{"formula": "Ga₇Te₁₀", "sg": "R32", "xc": "r2SCAN + SOC", "remark": "The undoped crystal's own electrons and holes change the coefficient by 10 μV/K or more up to 10¹⁹ per cm³ at 900 K, and the second set's often at heavier doping and lower temperature too. Those values hang on the gap, and on giving electrons and holes the same relaxation time. r2SCAN usually makes a gap too narrow. In the DFT code and without spin-orbit coupling, HSE06 gives these bands a gap of 1.58 eV", "equilibrium electron-hole pair density of the undoped crystal at 600 K [per cm³]": 1.3e+16, "equilibrium electron-hole pair density of the undoped crystal at 900 K [per cm³]": 6.8e+17}
{"formula": "zinc-blende GeSi", "xc": "r2SCAN + SOC", "remark": "The undoped crystal's own electrons and holes change the coefficient by 10 μV/K or more up to 10¹⁹ per cm³ at 900 K, and the second set's often at heavier doping and lower temperature too. Those values hang on the gap, and on giving electrons and holes the same relaxation time. r2SCAN usually makes a gap too narrow. HSE06 gives these bands a gap of 1.04 eV", "equilibrium electron-hole pair density of the undoped crystal at 600 K [per cm³]": 5.6e+16, "equilibrium electron-hole pair density of the undoped crystal at 900 K [per cm³]": 1.1e+18}
{"formula": "thorium oxide sulfide", "sg": "P4/nmm", "xc": "r2SCAN + SOC", "equilibrium electron-hole pair density of the undoped crystal at 900 K [per cm³]": 1e+16}
{"formula": "W₃MoSe₄S₄", "sg": "P-6m2", "xc": "HSE06 + SOC", "equilibrium electron-hole pair density of the undoped crystal at 600 K [per cm³]": 4.9e+15, "equilibrium electron-hole pair density of the undoped crystal at 900 K [per cm³]": 1.9e+17}
{"formula": "BiRuTe", "sg": "P2₁/c", "xc": "r2SCAN + SOC", "remark": "The undoped crystal's own electrons and holes change the coefficient by 10 μV/K or more up to 10¹⁹ per cm³ at 600 K and up to 10²⁰ at 900 K, and the second set's often at heavier doping and lower temperature too. Those values, of which some even have their sign reversed, hang on the gap, and on giving electrons and holes the same relaxation time. r2SCAN usually makes a gap too narrow. HSE06 gives these bands a gap of 0.76 eV", "equilibrium electron-hole pair density of the undoped crystal at 300 K [per cm³]": 1e+16, "equilibrium electron-hole pair density of the undoped crystal at 600 K [per cm³]": 1.9e+18, "equilibrium electron-hole pair density of the undoped crystal at 900 K [per cm³]": 1.9e+19}
{"formula": "Ca₃P₄", "sg": "Fdd2", "xc": "HSE06 + SOC", "equilibrium electron-hole pair density of the undoped crystal at 900 K [per cm³]": 3.7e+16}
{"formula": "SnGe₃S₄", "sg": "Pm", "xc": "HSE06 + SOC", "equilibrium electron-hole pair density of the undoped crystal at 900 K [per cm³]": 2e+16}
{"formula": "half-Heusler ScNiSb", "sg": "F-43m", "xc": "r2SCAN + SOC", "remark": "The undoped crystal's own electrons and holes change the coefficient by 10 μV/K or more up to 10¹⁹ per cm³ at 600 K and up to 10²⁰ at 900 K, and the second set's often at heavier doping and lower temperature too. Those values hang on the gap, and on giving electrons and holes the same relaxation time. HSE06 gives these bands a gap of 0.35 eV", "equilibrium electron-hole pair density of the undoped crystal at 300 K [per cm³]": 8.8e+16, "equilibrium electron-hole pair density of the undoped crystal at 600 K [per cm³]": 6.1e+18, "equilibrium electron-hole pair density of the undoped crystal at 900 K [per cm³]": 3.2e+19}
{"formula": "Li₄SrP₂", "sg": "R-3m", "xc": "r2SCAN + SOC", "equilibrium electron-hole pair density of the undoped crystal at 900 K [per cm³]": 2.9e+16}
{"formula": "BaScSe2F", "sg": "P4/mmm", "xc": "r2SCAN + SOC", "equilibrium electron-hole pair density of the undoped crystal at 600 K [per cm³]": 1.3e+14, "equilibrium electron-hole pair density of the undoped crystal at 900 K [per cm³]": 1.8e+16}
{"formula": "half-Heusler YNiSb", "xc": "HSE06 + SOC", "equilibrium electron-hole pair density of the undoped crystal at 300 K [per cm³]": 1.5e+16, "equilibrium electron-hole pair density of the undoped crystal at 600 K [per cm³]": 1.7e+18, "equilibrium electron-hole pair density of the undoped crystal at 900 K [per cm³]": 1.1e+19}
{"formula": "RbCuPdSe₅", "sg": "P2₁/m", "xc": "HSE06 + SOC", "equilibrium electron-hole pair density of the undoped crystal at 900 K [per cm³]": 8e+15}
{"formula": "Zn₂GeTe₄", "sg": "I-42m", "xc": "r2SCAN + SOC", "remark": "The undoped crystal's own electrons and holes change the coefficient by 10 μV/K or more up to 10¹⁸ per cm³ at 600 K and up to 10¹⁹ at 900 K, and the second set's often at heavier doping and lower temperature too. Those values hang on the gap, and on giving electrons and holes the same relaxation time. r2SCAN usually makes a gap too narrow. HSE06 gives these bands a gap of 0.88 eV", "equilibrium electron-hole pair density of the undoped crystal at 300 K [per cm³]": 8e+14, "equilibrium electron-hole pair density of the undoped crystal at 600 K [per cm³]": 3.2e+17, "equilibrium electron-hole pair density of the undoped crystal at 900 K [per cm³]": 3.5e+18}
{"formula": "cubic caesium tin bromide", "xc": "HSE06 + SOC", "equilibrium electron-hole pair density of the undoped crystal at 300 K [per cm³]": 7.2e+14, "equilibrium electron-hole pair density of the undoped crystal at 600 K [per cm³]": 7e+16, "equilibrium electron-hole pair density of the undoped crystal at 900 K [per cm³]": 5e+17}
{"formula": "AgCd₂GaO₄", "sg": "I-42m", "xc": "HSE06 + SOC", "equilibrium electron-hole pair density of the undoped crystal at 600 K [per cm³]": 3.6e+15, "equilibrium electron-hole pair density of the undoped crystal at 900 K [per cm³]": 2e+17}
{"formula": "Hf₂ZrNiPd₃As₄", "sg": "Pm", "xc": "r2SCAN + SOC", "remark": "The undoped crystal's own electrons and holes change the coefficient by 10 μV/K or more up to 10²⁰ per cm³ at 300 K, up to 10²¹ at 600 K and up to 10²¹ at 900 K, and the second set's often at heavier doping and lower temperature too. Those values, of which some even have their sign reversed, hang on the overlap, and on giving electrons and holes the same relaxation time. r2SCAN can close a real gap. HSE06 gives these bands no gap", "equilibrium electron-hole pair density of the undoped crystal at 300 K [per cm³]": 2.2e+20, "equilibrium electron-hole pair density of the undoped crystal at 600 K [per cm³]": 3.1e+20, "equilibrium electron-hole pair density of the undoped crystal at 900 K [per cm³]": 4.6e+20}
{"formula": "RbAgF₃", "sg": "I4/mcm", "xc": "r2SCAN + SOC", "remark": "The undoped crystal's own electrons and holes change the coefficient by 10 μV/K or more up to 10²¹ per cm³ at 300 K, up to 10²¹ at 600 K and up to 10²¹ at 900 K, and the second set's often at heavier doping and lower temperature too. Those values, of which some even have their sign reversed, hang on the overlap, and on giving electrons and holes the same relaxation time. r2SCAN can close a real gap. HSE06 gives these bands no gap", "equilibrium electron-hole pair density of the undoped crystal at 300 K [per cm³]": 1.3e+21, "equilibrium electron-hole pair density of the undoped crystal at 600 K [per cm³]": 1.4e+21, "equilibrium electron-hole pair density of the undoped crystal at 900 K [per cm³]": 1.5e+21}
{"formula": "indium sesquitelluride", "sg": "Cc", "xc": "HSE06 + SOC", "equilibrium electron-hole pair density of the undoped crystal at 600 K [per cm³]": 5.5e+14, "equilibrium electron-hole pair density of the undoped crystal at 900 K [per cm³]": 4.3e+16}
{"formula": "SrSn₃Se₄", "sg": "Pm", "xc": "r2SCAN + SOC", "remark": "The undoped crystal's own electrons and holes change the coefficient by 10 μV/K or more up to 10¹⁸ per cm³ at 900 K, and the second set's often at heavier doping and lower temperature too. Those values hang on the gap, and on giving electrons and holes the same relaxation time. r2SCAN usually makes a gap too narrow. HSE06 gives these bands a gap of 0.83 eV", "equilibrium electron-hole pair density of the undoped crystal at 600 K [per cm³]": 3.3e+16, "equilibrium electron-hole pair density of the undoped crystal at 900 K [per cm³]": 7.1e+17}
{"formula": "AgMgGaSe₃", "sg": "Cm", "xc": "r2SCAN + SOC", "remark": "The undoped crystal's own electrons and holes change the coefficient by 10 μV/K or more up to 10¹⁹ per cm³ at 900 K, and the second set's often at heavier doping and lower temperature too. Those values hang on the gap, and on giving electrons and holes the same relaxation time. r2SCAN usually makes a gap too narrow. HSE06 gives these bands a gap of 1.30 eV", "equilibrium electron-hole pair density of the undoped crystal at 600 K [per cm³]": 1.8e+16, "equilibrium electron-hole pair density of the undoped crystal at 900 K [per cm³]": 4.1e+17}
{"formula": "B20 RuGe", "sg": "P2₁3", "xc": "r2SCAN + SOC", "remark": "The undoped crystal's own electrons and holes change the coefficient by 10 μV/K or more up to 10²⁰ per cm³ at 300 K, up to 10²¹ at 600 K and up to 10²¹ at 900 K, and the second set's often at heavier doping and lower temperature too. Those values, of which some even have their sign reversed, hang on the gap, and on giving electrons and holes the same relaxation time. HSE06 gives these bands a gap of 0.52 eV", "equilibrium electron-hole pair density of the undoped crystal at 300 K [per cm³]": 5.2e+19, "equilibrium electron-hole pair density of the undoped crystal at 600 K [per cm³]": 3.8e+20, "equilibrium electron-hole pair density of the undoped crystal at 900 K [per cm³]": 8.8e+20}
{"formula": "Zr2Ni2GaSb", "sg": "I-42d", "xc": "r2SCAN + SOC", "remark": "The undoped crystal's own electrons and holes change the coefficient by 10 μV/K or more up to 10¹⁸ per cm³ at 600 K and up to 10²⁰ at 900 K, and the second set's often at heavier doping and lower temperature too. Those values, of which some even have their sign reversed, hang on the gap, and on giving electrons and holes the same relaxation time. HSE06 gives these bands a gap of 0.71 eV", "equilibrium electron-hole pair density of the undoped crystal at 600 K [per cm³]": 3.9e+17, "equilibrium electron-hole pair density of the undoped crystal at 900 K [per cm³]": 7.8e+18}
{"formula": "MoSeS", "sg": "P-6m2", "xc": "HSE06 + SOC", "equilibrium electron-hole pair density of the undoped crystal at 600 K [per cm³]": 1.1e+16, "equilibrium electron-hole pair density of the undoped crystal at 900 K [per cm³]": 4.3e+17}
{"formula": "Ba₂ZnBiAs", "sg": "P2₁/m", "xc": "r2SCAN + SOC", "remark": "The undoped crystal's own electrons and holes change the coefficient by 10 μV/K or more up to 10¹⁸ per cm³ at 600 K and up to 10¹⁹ at 900 K, and the second set's often at heavier doping and lower temperature too. Those values hang on the gap, and on giving electrons and holes the same relaxation time. r2SCAN usually makes a gap too narrow. HSE06 gives these bands a gap of 0.57 eV", "equilibrium electron-hole pair density of the undoped crystal at 300 K [per cm³]": 7.3e+15, "equilibrium electron-hole pair density of the undoped crystal at 600 K [per cm³]": 1.1e+18, "equilibrium electron-hole pair density of the undoped crystal at 900 K [per cm³]": 8.1e+18}